{"compound": "low-density amorphous structure of InGaZnO4 at 5.53 grams per cubic centimetre", "system": "O atom (neighbours Ga at 1.84 Å (which has 4 O), In at 2.09 Å (5 O), In at 2.10 Å (4 O)), defect-free, quenched sample 3, 1 eV broadening, energy scale calibrated to ZnO's measured peak", "method": "r²SCAN with half a core hole", "remark": "such values missed their lab check; a learned potential made the glass", "oxygen K-edge XAS onset (0.25 Mb cross-section threshold) [eV]": 532.10, "centre of gravity of the oxygen K-edge X-ray absorption spectrum over 528–548 eV [eV]": 538.53, "energy of the absorption maximum in the single-peaked O K-edge spectrum [eV]": 536.9}